First-principles data

DFT (PBEsol) gives a neutral copper-on-rhodium antisite (8-fold site) in Al<sub>2</sub>CuRh<sub>3</sub> (#123) (24-atom cell, chemical potentials of the pure elements) an E<sub>f</sub> of 0.44 eV. vdW-DF-C09 gives NiCo<sub>3</sub>BaO<sub>8</sub> (#166) a largest on-site spin moment of 0.289 μB. DFT (PBEsol) gives Mn substituting for Al in Ti2AlC MAX phase (P63/mmc) (25% Mn) a mean density of states in a window of roughly ±0.4 eV centred on E<sub>F</sub> of 0.505 states/eV per atom, a spin polarization ratio near the Fermi energy of -0.77 %, a net spin magnetic moment per cell of 2.563 μB and a largest on-site spin moment of 3.005 μB. HISS predicts that a neutral Sr vacancy in Sr2FeAs2O6 (C2/m) (33-atom cell) (remark: doubtful: the result may owe much to the strain of another method's geometry) has a computed largest E<sub>g</sub> near the Fermi energy of 1.597 eV and a computed E<sub>gap</sub> (HOMO-LUMO) of 1.597 eV. DFT (PBEsol) predicts that titanium on the mercury site in stannite-type SnHgCu<sub>2</sub>Te<sub>4</sub> (sublattice concentration 1/4) (remark: doubtful) has a net spin magnetic moment per cell of 0.445 μB and a largest on-site spin moment of 0.359 μB. DFT (PBEsol) predicts that a 2D slab of Ga<sub>3</sub>In<sub>3</sub>STe<sub>5</sub> (remark: doubtful) has an EA of 3.99 eV. AM05 predicts that CuYSe<sub>2</sub>(11-20) (#156) (6.1 Å thick) (remark: doubtful: it includes the strain energy of another functional's geometry) has a γ<sub>surf</sub> of 0.66 J m-2. DFT (PBEsol) gives BaSrAgCuO4 (Pmmm) a bulk modulus B<sub>0</sub> of 106 GPa. r2SCAN meta-GGA predicts that Te substituting for Br in FrMnBr3 (P63/mmc) (1 in 18) (remark: not the ground state) has an energy of substitution of 2.57 eV. r2SCAN meta-GGA predicts that the neutral iron vacancy (site 2 of 2) in Fe<sub>3</sub>LaBa<sub>2</sub>O<sub>9</sub> (#164) (45-atom supercell) has a mean density of states in a window of roughly ±0.4 eV centred on E<sub>F</sub> of 0.106 states/eV per atom, a spin polarization ratio near the Fermi energy of 36.29 %, a net spin magnetic moment per cell of 31 μB and a largest on-site spin moment of 3.357 μB. HISS predicts that selenium on the bromine site in a sheet of CaOBr (sublattice concentration 1/8) has a computed largest E<sub>g</sub> near the Fermi energy of 2.016 eV, a computed E<sub>gap</sub> (HOMO-LUMO) of 1.867 eV, a net spin magnetic moment per cell of 1 μB and a largest on-site spin moment of 0.716 μB. optB86b-vdW predicts that ordered Sn<sub>0.25</sub>Ge<sub>0.75</sub>(11-20) (#160) (H-passivated thin film, t = 8.3 Å) has an IP of 4.54 eV. r2SCAN+D3(BJ) predicts that Al<sub>2</sub>Te<sub>5</sub> (#87) (remark: doubtful) has a m<sub>h</sub>* (harmonic average over directions) of 0.444 m_0. r2SCAN meta-GGA predicts that GaRhLa<sub>2</sub> (#11) has an a of 6.326 Å, a length of lattice vector b of 3.981 Å, a c lattice constant of 8.888 Å, a ρ of 7.146 g/cm^3, an avg. NN distance r<sub>NN</sub> of 2.814 Å and a β (conventional cell) of 110.7 °. PET-OMat-S (machine-learned potential) gives WTa<sub>2</sub>N<sub>3</sub>(11-20) (#187) (5.8 Å thick) a γ<sub>surf</sub> of 2.16 J m-2. TPSS predicts that CrW (#221) has a mean density of states in a window of roughly ±0.4 eV centred on E<sub>F</sub> of 0.539 states/eV per atom. r2SCAN meta-GGA predicts that Ti7Ni6 (R-3m) has an a of 4.834 Å, a c lattice constant of 25.93 Å, a ρ of 6.524 g/cm^3, an avg. NN distance r<sub>NN</sub> of 2.509 Å and a shortest interatomic distance of 2.377 Å. r2SCAN0 gives AgAlTe2 (I-42d) a computed largest E<sub>g</sub> near the Fermi energy of 3.032 eV and a computed E<sub>gap</sub> (HOMO-LUMO) of 3.032 eV. In the lab, it shows a band gap of 2.27 eV. r2SCAN+rVV10 gives a 2D slab of InSrBF<sub>6</sub> (#1) (1L) (remark: doubtful) an IP of 6.95 eV. HSE06 hybrid DFT predicts that yttrium on the lanthanum site (site 1 of 2) in La<sub>6</sub>Sb<sub>5</sub>Se (#12) (sublattice concentration 1/18) has a mean density of states in a window of roughly ±0.4 eV centred on E<sub>F</sub> of 0.195 states/eV per atom. r2SCAN meta-GGA predicts that PtCaSiGe<sub>2</sub>(1 0 0) (#107) (13.1 Å thick) has an avg. NN distance r<sub>NN</sub> of 2.563 Å, an extent of the slab's atomic coordinates along the surface normal of 11.34 Å and a shortest interatomic distance of 2.324 Å. DD-PBE0 gives the neutral calcium vacancy in Al<sub>2</sub>CaS<sub>2</sub>Se<sub>2</sub> (#66) (56-atom supercell) (remark: doubtful) a net spin magnetic moment per cell of 2 μB. DFT (PBEsol) predicts that Si substituting for As in SrPd2SnAs (Cmme) (1 in 6) has an energy of substitution of 0.13 eV. HSE03+SOC gives the (11-20) surface of TiNbMo (P3m1) (8.9 Å film) a mean density of states in a window of roughly ±0.2 eV centred on E<sub>F</sub> of 0.926 states/eV per atom.